1. Sr2AmTiO6 (P4/mmm): HSE06 with independent particles ion-clamped IPA dielectric constant computed on HSE06 bands 4.38, HSE06 absorption coefficient at 193 nm 62.16 per μm
2. Hf2ZrGe2 (hafnium zirconium germanide) (P4/mbm): r2SCAN meta-GGA red-green coordinate a* minus yellow-blue coordinate b* -3.9
3. ErCrTeO6 (P-31c), temperature: 300, mass of: Er, mass: 141.0: Boltzmann equation in r2SCAN+U, with Er's mass set to 141 (remark: without scattering by spins) average lattice thermal conductivity at 300 K (BTE, r2SCAN+U) with the atomic mass of one element changed 12.97 W/(m K), κL along the highest-κL direction with one element's mass modified (BTE, r²SCAN+U, 300 K) 13.70 W/(m K), minimum over directions of the lattice thermal conductivity κl at 300 K from r2SCAN+U Boltzmann transport with mass substitution on one element 11.51 W/(m K), r²SCAN+U Boltzmann-transport phonon thermal conductivity anisotropy factor (maximum/minimum) at 300 K with one element's atomic mass altered 1.19, mean lattice thermal conductivity κl at 300 K with all elements monoisotopic and one assigned a different mass (Boltzmann transport, r2SCAN with a Hubbard U) 13.14 W/(m K), r²SCAN+U phonon BTE thermal conductivity in the a direction at 300 K with a modified mass for one atomic species 13.70 W/(m K)
4. wurtsalt ZnZrN2: r2SCANh (remark: without LO-TO splitting) highest phonon wavenumber at q = 0 (without LO–TO splitting) 699 cm-1